{"compound": "amorphous In-Ga-Zn oxide (In:Ga:Zn = 1:4:1)", "system": "Zn atom (bonded to 4 O; to 5 O without the defect; 2.62 Å from the defect) at interstitial H (charge -1; as H on metal; nearest metals In at 1.9 Å, Ga at 1.9 Å, Zn at 2.6 Å, Ga at 2.8 Å and Zn at 3.1 Å)", "method": "r²SCAN", "remark": "not checked against measurements; a learned potential made the glass; usually not the lowest form at this charge; includes a lasting rearrangement of the glass; without the cell's charged background, about 0.2 eV higher per unit of positive charge; with the core hole its sign may differ", "Zn 1s BE shift (initial state only) vs. mean Zn BE of the defect-free film [eV]": 0.24, "Zn 1s binding energy shift in the initial-state approximation, relative to the same atom without the defect [eV]": -0.04}
{"compound": "a-In-Zn-O (cation ratio In:Zn = 1:1)", "system": "Zn atom (with a share of the trapped electrons; neighbours O at 1.94 and 1.99 Å; H at 1.88 Å; nearest metal Zn at 2.76 Å; 1.88 Å from the defect) at an O vacancy holding one H (charge -1; as H on metal; the missing O was bonded to 1 In and 2 Zn; nearest metals Zn at 1.8 Å, In at 2.4 Å, Zn at 2.4 Å, In at 3.4 Å and Zn at 3.7 Å)", "method": "r²SCAN", "remark": "not checked against measurements; a learned potential made the glass; it may ionize in a larger cell; metals trap two of the electrons, and in HSE06 such forms are almost never as stable as charge +1; without the cell's charged background, about 0.2 eV higher per unit of positive charge; with the core hole its sign may differ", "Zn 1s BE shift (initial state only) vs. mean Zn BE of the defect-free film [eV]": 0.70, "Zn 1s binding energy shift in the initial-state approximation, relative to the same atom without the defect [eV]": 0.98}
{"compound": "a-Ga-Zn-O (cation ratio Ga:Zn = 5:1)", "system": "Zn atom (bonded to 4 O; 2.94 Å from the defect) at an O vacancy holding two H (charge 0; as two H on metals; the missing O was bonded to 3 Ga; nearest metals Ga at 1.7 Å, Ga at 1.9 Å, Ga at 2.0 Å, Ga at 3.2 Å and Zn at 3.2 Å)", "method": "r²SCAN", "remark": "not checked against measurements; a learned potential made the glass; includes a lasting rearrangement of the glass; with the core hole its sign may differ", "Zn 1s BE shift (initial state only) vs. mean Zn BE of the defect-free film [eV]": 0.02, "Zn 1s binding energy shift in the initial-state approximation, relative to the same atom without the defect [eV]": -0.13}
{"compound": "amorphous InGaZnO4 cooled from the melt at 3 K/ps", "system": "Zn atom (bonded to 4 O; to 5 O without the defect; 2.31 Å from the defect) at an O vacancy with one H 2.2 Å away (charge -1; as H on metal; the missing O was bonded to 1 In, 1 Ga and 2 Zn; the metals nearest to the vacant site are Ga at 1.7 Å, Zn at 1.8 Å, Zn at 2.3 Å, In at 2.4 Å and Zn at 2.9 Å)", "method": "r²SCAN", "remark": "not checked against measurements; a learned potential made the glass; metals trap two of the electrons, and in HSE06 such forms are almost never as stable as charge +1; without the cell's charged background, about 0.2 eV higher per unit of positive charge; with the core hole its sign may differ", "Zn 1s BE shift (initial state only) vs. mean Zn BE of the defect-free film [eV]": 0.23, "Zn 1s binding energy shift in the initial-state approximation, relative to the same atom without the defect [eV]": 0.29}
{"compound": "amorphous In-Zn oxide (In:Zn = 1:2)", "system": "Zn atom (bonded to 4 O; 3.31 Å from the defect) at an O vacancy (charge 0; the missing O was bonded to 1 In and 3 Zn; nearest metals Zn at 1.7 Å, Zn at 1.8 Å, In at 2.2 Å, Zn at 2.7 Å and In at 3.0 Å)", "method": "r²SCAN", "remark": "not checked against measurements; a learned potential made the glass; it may ionize in a larger cell; includes a lasting rearrangement of the glass; with the core hole its sign may differ", "Zn 1s BE shift (initial state only) vs. mean Zn BE of the defect-free film [eV]": -0.11, "Zn 1s binding energy shift in the initial-state approximation, relative to the same atom without the defect [eV]": -0.18}
{"compound": "amorphous 1:1:2 indium-gallium-zinc oxide", "system": "Zn atom (bonded to 4 O; to 3 O without the defect; 3.65 Å from the defect) at an O vacancy (charge +2; the missing O was bonded to 4 Zn; nearest metals Zn at 2.2 Å, Zn at 2.5 Å, Zn at 2.6 Å, Ga at 3.3 Å and Ga at 3.6 Å)", "method": "r²SCAN", "remark": "not checked against measurements; a learned potential made the glass; without the cell's charged background, about 0.2 eV higher per unit of positive charge; with the core hole its sign may differ", "Zn 1s BE shift (initial state only) vs. mean Zn BE of the defect-free film [eV]": 0.42, "Zn 1s binding energy shift in the initial-state approximation, relative to the same atom without the defect [eV]": -0.14}
{"compound": "a-In-Zn-O (cation ratio In:Zn = 1:3)", "system": "Zn atom (bonded to 4 O; 3.64 Å from the defect) at interstitial H (charge +1; as a hydroxyl; nearest metals Zn at 2.3 Å, Zn at 2.5 Å, In at 2.6 Å, In at 2.9 Å and Zn at 2.9 Å)", "method": "r²SCAN", "remark": "not checked against measurements; a learned potential made the glass; includes a lasting rearrangement of the glass; without the cell's charged background, about 0.2 eV higher per unit of positive charge; with the core hole its sign may differ", "Zn 1s BE shift (initial state only) vs. mean Zn BE of the defect-free film [eV]": -0.22, "Zn 1s binding energy shift in the initial-state approximation, relative to the same atom without the defect [eV]": 0.09}
{"compound": "amorphous Ga-Zn oxide (Ga:Zn = 1:2)", "system": "Zn atom (bonded to 4 O; 1.68 Å from the defect) at an O vacancy (charge 0; the missing O was bonded to 4 Zn; nearest metals Zn at 1.7 Å, Zn at 1.8 Å, Zn at 2.0 Å, Zn at 3.1 Å and Zn at 3.3 Å)", "method": "r²SCAN", "remark": "not checked against measurements; a learned potential made the glass; with the core hole its sign may differ", "Zn 1s BE shift (initial state only) vs. mean Zn BE of the defect-free film [eV]": 0.09, "Zn 1s binding energy shift in the initial-state approximation, relative to the same atom without the defect [eV]": -0.16}
{"compound": "a-In-Zn-O (cation ratio In:Zn = 1:5)", "system": "Zn atom (bonded to 4 O; 3.53 Å from the defect) at interstitial H (charge -1; as H on metal; nearest metals In at 1.8 Å, Zn at 2.7 Å, In at 2.8 Å, Zn at 2.9 Å and Zn at 2.9 Å)", "method": "r²SCAN", "remark": "not checked against measurements; a learned potential made the glass; usually not the lowest form at this charge; includes a lasting rearrangement of the glass; without the cell's charged background, about 0.2 eV higher per unit of positive charge; with the core hole its sign may differ", "Zn 1s BE shift (initial state only) vs. mean Zn BE of the defect-free film [eV]": -0.17, "Zn 1s binding energy shift in the initial-state approximation, relative to the same atom without the defect [eV]": 0.04}
{"compound": "amorphous Ga-Zn oxide (Ga:Zn = 2:1)", "system": "Zn atom (bonded to 4 O; 3.36 Å from the defect) at interstitial H (charge -1; as a hydroxyl; nearest metals Zn at 2.3 Å, Ga at 2.5 Å, Ga at 3.1 Å, Zn at 3.4 Å and Ga at 3.4 Å)", "method": "r²SCAN", "remark": "not checked against measurements; a learned potential made the glass; metals trap two of the electrons; without the cell's charged background, about 0.2 eV higher per unit of positive charge; with the core hole its sign may differ", "Zn 1s BE shift (initial state only) vs. mean Zn BE of the defect-free film [eV]": 0.20, "Zn 1s binding energy shift in the initial-state approximation, relative to the same atom without the defect [eV]": 0.16}
{"compound": "amorphous 4:1:1 indium-gallium-zinc oxide", "system": "Zn atom (neighbours O at 2.00, 2.04, 2.10, 2.18 and 2.20 Å; nearest metal In at 3.09 Å), quenched sample no. 6, free of defects", "method": "r²SCAN", "remark": "not checked against measurements; a learned potential made the glass", "Zn 1s BE shift (initial state only) vs. mean Zn BE of the defect-free film [eV]": -0.25}
{"compound": "amorphous 5:1:6 indium-gallium-zinc oxide", "system": "Zn atom (bonded to 4 O; 3.34 Å from the defect) at interstitial H (charge -1; as H on metal; nearest metals Zn at 1.7 Å, In at 1.9 Å, Zn at 2.2 Å, Zn at 3.3 Å and In at 3.5 Å)", "method": "r²SCAN", "remark": "not checked against measurements; a learned potential made the glass; usually not the lowest form at this charge; without the cell's charged background, about 0.2 eV higher per unit of positive charge; with the core hole its sign may differ", "Zn 1s BE shift (initial state only) vs. mean Zn BE of the defect-free film [eV]": -0.17, "Zn 1s binding energy shift in the initial-state approximation, relative to the same atom without the defect [eV]": -0.13}
{"compound": "a-In-Zn-O (cation ratio In:Zn = 5:1)", "system": "Zn atom (bonded to 4 O; 3.23 Å from the defect) at an O vacancy (charge +2; the missing O was bonded to 1 In and 2 Zn; nearest metals Zn at 2.0 Å, Zn at 2.1 Å, In at 2.3 Å, Zn at 3.2 Å and In at 3.6 Å)", "method": "r²SCAN", "remark": "not checked against measurements; a learned potential made the glass; without the cell's charged background, about 0.2 eV higher per unit of positive charge; with the core hole its sign may differ", "Zn 1s BE shift (initial state only) vs. mean Zn BE of the defect-free film [eV]": -0.06, "Zn 1s binding energy shift in the initial-state approximation, relative to the same atom without the defect [eV]": 0.03}
{"compound": "a-In-Zn-O (cation ratio In:Zn = 2:1)", "system": "Zn atom (bonded to 4 O; 2.51 Å from the defect) at two interstitial H from a split H2 (charge 0; as one H on metal and a hydroxyl; the metals nearest to either H are Zn at 1.8 Å, In at 2.0 Å, Zn at 2.5 Å, In at 2.6 Å and In at 2.6 Å)", "method": "r²SCAN", "remark": "not checked against measurements; a learned potential made the glass; with the core hole its sign may differ", "Zn 1s BE shift (initial state only) vs. mean Zn BE of the defect-free film [eV]": 0.74, "Zn 1s binding energy shift in the initial-state approximation, relative to the same atom without the defect [eV]": 0.43}
{"compound": "amorphous 2:1:2 indium-gallium-zinc oxide", "system": "Zn atom (bonded to 5 O; 1.92 Å from the defect) at an O vacancy (charge +2; the missing O was bonded to 2 In, 1 Ga and 1 Zn; nearest metals Ga at 1.6 Å, Zn at 1.9 Å, In at 2.5 Å, In at 2.7 Å and In at 3.3 Å)", "method": "r²SCAN", "remark": "not checked against measurements; a learned potential made the glass; includes a lasting rearrangement of the glass; without the cell's charged background, about 0.2 eV higher per unit of positive charge; with the core hole its sign may differ", "Zn 1s BE shift (initial state only) vs. mean Zn BE of the defect-free film [eV]": 0.05, "Zn 1s binding energy shift in the initial-state approximation, relative to the same atom without the defect [eV]": 0.59}
{"compound": "amorphous 2:1:3 indium-gallium-zinc oxide", "system": "Zn atom (bonded to 4 O; 2.47 Å from the defect) at interstitial H (charge +1; as a hydroxyl; nearest metals Zn at 2.3 Å, Zn at 2.5 Å, Zn at 2.5 Å, Zn at 2.6 Å and Ga at 2.8 Å)", "method": "r²SCAN", "remark": "not checked against measurements; a learned potential made the glass; without the cell's charged background, about 0.2 eV higher per unit of positive charge; with the core hole its sign may differ", "Zn 1s BE shift (initial state only) vs. mean Zn BE of the defect-free film [eV]": -0.26, "Zn 1s binding energy shift in the initial-state approximation, relative to the same atom without the defect [eV]": 0.11}